Calculated properties

- gas-phase reaction HfCl4 + Si(OCH3)(OSiH3)3 → Hf(OSi(OSiH3)3)Cl3 + CH3Cl, second reactant: a molecular model of a methoxy group; surface modeled: silica: transition-state theory with Eckart tunneling on ωB97M-V//ωB97X-D3(BJ) (remark: not checked against measurements; another of the model's groups binds in the highest saddle, which may lie too low) log10 of the reaction probability per collision (100 °C, high-pressure limit) -26.3, log10 of the reaction probability per collision (200 °C, high-pressure limit) -22.3, log10 of the reaction probability per collision (300 °C, high-pressure limit) -19.6, log10 of the reaction probability per collision (400 °C, high-pressure limit) -17.6
- clean Ru(0001) surface, reaction MoO2Cl2 → MoO2Cl* + Cl*, 10 Pa gas pressure, 1.01 nm² cell: transition-state theory on r2SCAN+rVV10 (remark: this method missed its lab check on sticking probabilities; an upper limit; no saddle was found) log10 of the reaction probability per collision (250 °C) 0.0
- gas-phase reaction Hf(CH3O)(MeCp)2(CH3) + B(OH)(OSiH3)2 → Hf(OB(OSiH3)2)(MeCp)2(CH3) + CH3OH, second reactant: a molecular model of boron's hydroxyl; surface modeled: silica: transition-state theory with Eckart tunneling on ωB97M-V//ωB97X-D3(BJ) (remark: not checked against measurements; overstated, as the saddle lies below the reactants) log10 of the reaction probability per collision (100 °C, high-pressure limit) -7.1, log10 of the reaction probability per collision (200 °C, high-pressure limit) -7.3, log10 of the reaction probability per collision (300 °C, high-pressure limit) -7.5, log10 of the reaction probability per collision (400 °C, high-pressure limit) -7.5
- exchange reaction MoF5(g) + SiH2Cl2(g) → MoClF4(g) + SiH2ClF(g): transition-state theory with Eckart tunneling on ωB97M-V//ωB97X-D3(BJ) (remark: not checked against measurements) log10 of the reaction probability per collision (100 °C, high-pressure limit) -7.7, log10 of the reaction probability per collision (200 °C, high-pressure limit) -7.3, log10 of the reaction probability per collision (300 °C, high-pressure limit) -7.0, log10 of the reaction probability per collision (400 °C, high-pressure limit) -6.8
- exchange reaction Nb(CH3)3Cl2(g) + SiH2Cl2(g) → Nb(CH3)2Cl3(g) + SiH2ClCH3(g): transition-state theory with Eckart tunneling on ωB97M-V//ωB97X-D3(BJ) (remark: not checked against measurements) log10 of the reaction probability per collision (100 °C, high-pressure limit) -26.5, log10 of the reaction probability per collision (200 °C, high-pressure limit) -22.2, log10 of the reaction probability per collision (300 °C, high-pressure limit) -19.3, log10 of the reaction probability per collision (400 °C, high-pressure limit) -17.3
- clean W(110) surface, reaction Mo(PhEt)2 → C16H19Mo* + H* (by C-H scission; Mo(PhEt)2 = bis(ethylbenzene)molybdenum) at a full inhibitor layer of butanethiol (bound by BuSH → C4H9* + S* + ½ H2; 2.7 per nm²), 10 Pa gas pressure, 1.48 nm² cell: transition-state theory on optB88-vdW//r2SCAN+rVV10 (remark: not checked against measurements; a structure isn't fully relaxed; an unconfirmed saddle; the inhibitors move aside, over an unknown barrier; with estimated vibrations) log10 of the reaction probability per collision (250 °C) -6.2
- clean Mo(110) surface, reaction MoCl5 → MoCl4* + Cl* at a full inhibitor layer of p-toluidine (bound by toluidine → C7H8N* + ½ H2; 2.0 per nm²), less one molecule per cell,, 10 Pa gas pressure, 1.54 nm² cell: transition-state theory on r2SCAN+rVV10 (remark: not checked against measurements; an upper limit; with estimated vibrations) log10 of the reaction probability per collision (400 °C) 0.0
- abstraction reaction WBr5 + CH3 → WBr4 + CH3Br in the gas phase: transition-state theory with Eckart tunneling on ωB97M-V//ωB97X-D3(BJ) (remark: not checked against measurements; overstated, as the saddle lies below the reactants; strong spin-orbit coupling is left out) log10 of the reaction probability per collision (100 °C, high-pressure limit) -3.8, log10 of the reaction probability per collision (200 °C, high-pressure limit) -3.8, log10 of the reaction probability per collision (300 °C, high-pressure limit) -3.7, log10 of the reaction probability per collision (400 °C, high-pressure limit) -3.6
- gas-phase reaction Ru(chd)(CO)2 + cyclo[NHSiH2NHSiH2] → RuH(cyclo[NSiH2NHSiH2])(chd)(CO)2, second reactant: a molecular model of a silazane ring of two Si; surface modeled: silicon nitride; chd: 1,3-cyclohexadiene: transition-state theory with Eckart tunneling on ωB97M-V//ωB97X-D3(BJ) (remark: not checked against measurements; the pair has a much lower bound form, so the molecule may stay on the site instead; a structure keeps a stray imaginary mode) log10 of the reaction probability per collision (100 °C, high-pressure limit) -14.5, log10 of the reaction probability per collision (200 °C, high-pressure limit) -12.8, log10 of the reaction probability per collision (300 °C, high-pressure limit) -11.6, log10 of the reaction probability per collision (400 °C, high-pressure limit) -10.8
- gas-phase reaction MoO2Br2 + Si(NH2)(OSiH3)3 → MoO(NHSi(OSiH3)3)(OH)Br2, second reactant: a molecular model of an amino group on oxide; surface modeled: silicon oxynitride: transition-state theory with Eckart tunneling on ωB97M-V//ωB97X-D3(BJ) (remark: not checked against measurements; another of the model's groups binds in the highest saddle, which may lie too low) log10 of the reaction probability per collision (100 °C, high-pressure limit) -19.9, log10 of the reaction probability per collision (200 °C, high-pressure limit) -17.6, log10 of the reaction probability per collision (300 °C, high-pressure limit) -16.0, log10 of the reaction probability per collision (400 °C, high-pressure limit) -14.8
- amorphous TiO2 with 4.1 OH per nm², reaction O-H* + HfCp(NMe2)3 → O-Hf(C5H5)(NMe2)2* + HNMe2 (HfCp(NMe2)3 = (cyclopentadienyl)tris(dimethylamido)hafnium), 1.46 nm² cell, gas at 10 Pa: transition-state theory on r2SCAN+rVV10 (remark: this method missed its lab check on sticking probabilities; an upper limit; no saddle was found; one patch of a glass that a learned potential made) log10 of the reaction probability per collision (250 °C) 0.0
- clean (100)-oriented TiN surface, reaction [CH3O]* + Hf(NMe2)4 → NMe2* + [CH3O]Hf(NMe2)3 (Hf(NMe2)4 = tetrakis(dimethylamido)hafnium) at a full inhibitor layer of trimethoxy(propyl)silane (bound by Si(nPr)(OMe)3 → SiC5H13O2* + CH3O*; 1.7 per nm²), 10 Pa gas pressure, 1.78 nm² cell: transition-state theory on optB88-vdW//r2SCAN+rVV10 (remark: not checked against measurements; an unconfirmed saddle; with estimated vibrations) log10 of the reaction probability per collision (250 °C) -13.9